Calculated properties

m-hafnia, C-Y pair (C_O–Y_Hf), charge +3, on the O site with 3 Hf at 2.04 to 2.14 Å, atom: Y with 6 O at 2.15 to 2.35 Å and 1 C at 2.70 Å, part of the defect; r²SCAN ΔSCF (remark: such values missed their lab check, which had only other elements); core-level Y 3d binding-energy shift (relative to Y on Hf's site at charge -1) 1.42 eV; initial-state part of the Y 3d shift (relative to Y on Hf's site at charge -1) 1.47 eV; final-state (screening) part of the Y 3d shift (relative to Y on Hf's site at charge -1) -0.05 eV
ordered Hf0.5Zr0.5O2 (space group Pc, monoclinic), La-Y pair (La_Zr–Y_Zr), polar orthorhombic phase, Hf and Zr in alternate (001) planes, charge 0, atom: Y with 8 O at 2.11 to 3.06 Å, part of the defect; r²SCAN ΔSCF (remark: such values missed their lab check, which had only other elements); core-level Y 3d binding-energy shift (relative to Y on Hf's site at charge -1) 0.29 eV; initial-state part of the Y 3d shift (relative to Y on Hf's site at charge -1) 0.29 eV; final-state (screening) part of the Y 3d shift (relative to Y on Hf's site at charge -1) 0.00 eV
cubic Y2O3 (space group Ia-3), Al on Y's site next to a vacancy of O, charge +2, on the Y site with 6 O at 2.25 to 2.33 Å, atom: Y with 5 O at 2.15 to 2.30 Å, 2.4 Å from the defect; r²SCAN ΔSCF (remark: such values missed their lab check, which had only other elements); core-level Y 3d binding-energy shift (relative to the same site in the perfect crystal) 0.81 eV; core-level Y 3d binding-energy shift (relative to the mean over Y's sites in the perfect crystal) 0.79 eV; initial-state part of the Y 3d shift (relative to the same site in the perfect crystal) 0.82 eV; final-state (screening) part of the Y 3d shift (relative to the same site in the perfect crystal) -0.01 eV